DFT results

RPBE//r²SCAN+rVV10 run on otherwise H-covered Si(001)-(2×1) with SB steps (nonrebonded), reaction AsH2* + H* → AsH* + H2(g) (elimination from an adsorbed fragment; the group's H leaves with the other site's H, and its As atom bonds to that site) at two neighbouring atoms of a step's edge (Si-AsH2 and Si-H), A = 4.73 nm² per surface cell (remark: not checked against measurements) finished: activation barrier from the start of the path = 1.91 eV, E_a,rev (from adsorbed products) = 1.22 eV
ωB97M-V//r²SCAN+rVV10 with a CCSD(T) cluster correction run on amorphous SiO2 surface with an OH density of 4.1 nm⁻², reaction O-H* + O-ZrCl3* → (O)2ZrCl2* + HCl (later ligand exchange; following O-H* + ZrCl4 → O-ZrCl3* + HCl; the grafted Zr is bonded to one O and one OH of the surface), A = 1.45 nm² per surface cell (remark: r2SCAN+rVV10 missed its lab check on barriers; a higher saddle may lie on the way; one patch of a glass that a learned potential made; the saddle may be that of another motion) finished: ΔE‡ = 0.57 eV, E_a,rev (from adsorbed products) = 0.02 eV, energetic span δE, max(E_j − E_i) with state j after state i, desorption included = 0.80 eV